[r²SCAN] B3N2As [P3m1]: density of states within about 0.4 eV of the Fermi energy = 0.075 states/eV per atom
[r²SCAN-L] orthorhombic RhIn5 [#51]: density of states within about 0.4 eV of the Fermi energy = 0.364 states/eV per atom
[GGA-PBEsol] monoclinic ordered TaPtSi0.75Ge0.25 [#6]: density of states within about 0.4 eV of the Fermi energy = 0.509 states/eV per atom, energy of mixing ΔE_mix (reference states: TaPtSi and TaPtGe, both in space group Pnma) = -3.289 meV/atom
[HSE] NiAs-type titanium(II) selenide [#194]: density of states within about 0.4 eV of the Fermi energy = 0.455 states/eV per atom
[vdW-DF] La2Ni2GeAs [Amm2]: density of states within about 0.4 eV of the Fermi energy = 0.723 states/eV per atom
[GGA-PBEsol] monoclinic PdNi2Se2 [#12]: density of states within about 0.4 eV of the Fermi energy = 0.749 states/eV per atom
[rev-vdW-DF2] orthorhombic La2Rh3PtP4 [#21]: density of states within about 0.4 eV of the Fermi energy = 0.522 states/eV per atom
[r²SCAN] monoclinic Sc6Ru5Fe [#12], Pd dopant on a Ru site (site 1 of 3), 1 in 10: density of states within about 0.4 eV of the Fermi energy = 0.566 states/eV per atom, spin polarization around the Fermi energy = -15.83 %, maximum atom-resolved spin moment = 2.816 μ_B
[r²SCAN] tetragonal NbPt9Zn2 [#123], neutral Pt vacancy defect (site 2 of 4), 24-atom cell: density of states within about 0.4 eV of the Fermi energy = 0.602 states/eV per atom
[v2-sregTM] cubic Ti3AuH3 [#223]: density of states within about 0.4 eV of the Fermi energy = 0.530 states/eV per atom
[BEEF-vdW] Cu13Zn3 [P-6m2], Li substituting for Zn (site 1 of 2), 1 in 9: density of states within about 0.4 eV of the Fermi energy = 0.279 states/eV per atom
[DFT-LDA] trigonal ordered Ba0.5Ca0.5ZnGe [#164], neutral Ca vacancy defect, 24-atom cell: density of states within about 0.4 eV of the Fermi energy = 0.440 states/eV per atom
[HSE] tetragonal cadmium silicon diarsenide (CdSiAs2) [#115]: density of states within about 0.4 eV of the Fermi energy = 0.050 states/eV per atom
[r²SCAN] tetragonal BaPtAl6 [#123], neutral Pt self-interstitial, 32-atom cell: density of states within about 0.4 eV of the Fermi energy = 0.281 states/eV per atom
[r²SCAN] hexagonal Zr4GaC3 [#194], neutral Ga-on-Zr antisite defect (6-fold site), 48-atom cell: density of states within about 0.4 eV of the Fermi energy = 0.222 states/eV per atom
[SCAN+rVV10] rhombohedral Mg3Rh3In [#166], Co dopant on a Rh site, 8.33% Co: density of states within about 0.4 eV of the Fermi energy = 0.381 states/eV per atom
[GGA-PBEsol] rhombohedral Mg3Ga [#166]: density of states within about 0.4 eV of the Fermi energy = 0.371 states/eV per atom, Voigt–Reuss–Hill shear modulus = 21.63 GPa, aggregate Young's modulus Y (VRH) = 55.83 GPa, elastic stiffness coefficient c11 = 75.62 GPa, elastic stiffness coefficient c12 = 30.54 GPa, elastic stiffness coefficient c13 = 27.23 GPa
[HSE] monoclinic SrRh2As2 [#14], (110) surface plane, 7.8 Å film: density of states within about 0.4 eV of the Fermi energy = 0.201 states/eV per atom
[mBEEF] A15 Mo3Al [Pm-3n], Zn substituting for Al, 1 in 8: density of states within about 0.4 eV of the Fermi energy = 0.424 states/eV per atom
[r²SCAN] hexagonal molybdenum mononitride (MoN) [#194], Cl dopant on a N site, 25% Cl: density of states within about 0.4 eV of the Fermi energy = 0.483 states/eV per atom
[WC] tetragonal NbW2Mo5 [#139]: density of states within about 0.4 eV of the Fermi energy = 0.513 states/eV per atom
[DFT-LDA] Zn2GePbAs4 [Fmm2]: density of states within about 0.4 eV of the Fermi energy = 0.127 states/eV per atom
[r²SCAN+D3(BJ)-ATM] tetragonal Zr2AgAl [#123]: density of states within about 0.4 eV of the Fermi energy = 0.734 states/eV per atom
[HSE] orthorhombic CuPSe [#62], Ni dopant on a Cu site, 1 in 8: density of states within about 0.4 eV of the Fermi energy = 0.133 states/eV per atom
[GGA-PBEsol] hexagonal Zr5Sn3N [#193], neutral Zr vacancy defect (8-fold site), 36-atom cell: density of states within about 0.4 eV of the Fermi energy = 0.583 states/eV per atom
[N12] orthorhombic Ag3Au5Ga6 [#38]: density of states within about 0.4 eV of the Fermi energy = 0.349 states/eV per atom
[r²SCAN+D3(BJ)] trigonal TaSn2SSe5 [#156], Sb dopant on a Sn site (next to 6 Se), 1 in 8: density of states within about 0.4 eV of the Fermi energy = 0.283 states/eV per atom
[GGA-PBEsol] orthorhombic Cs4TlBi3 [#25], neutral Tl vacancy defect, 32-atom cell: density of states within about 0.4 eV of the Fermi energy = 0.501 states/eV per atom
[rev-vdW-DF2] trigonal ordered Zr0.5Ti0.5SeTe [#156], neutral Te-on-Se antisite defect (next to 3 Zr), 24-atom cell: density of states within about 0.4 eV of the Fermi energy = 0.449 states/eV per atom
[GGA-PBEsol] Ru2IrCo [P-6m2]: density of states within about 0.4 eV of the Fermi energy = 1.069 states/eV per atom, spin polarization around the Fermi energy = 0.55 %, maximum atom-resolved spin moment = 0.981 μ_B
[vdW-DF-cx] tetragonal BaFeRhP2 [#119], neutral Ba vacancy defect, 25-atom cell: density of states within about 0.4 eV of the Fermi energy = 0.406 states/eV per atom
[r²SCAN] cubic RhCo2 [#227], neutral Co vacancy defect, 24-atom cell: density of states within about 0.4 eV of the Fermi energy = 0.766 states/eV per atom, spin polarization around the Fermi energy = -68.09 %, net μ_spin per cell = 36.85 μ_B, maximum atom-resolved spin moment = 2.128 μ_B